Computed values

[r2SCAN+D3(BJ)] Sb2SSe2 [R3m], 2D sheet, layer count 1: me* = 0.14 m_0
[WC] Sr3Sn2GeF18 [Immm]: me* = 0.84 m_0
[DFT (PBEsol)] Ca3SeTe2 [P-3m1]: me* = 0.34 m_0
[rev-vdW-DF2] Al3InBr12 [C2]: me* = 0.71 m_0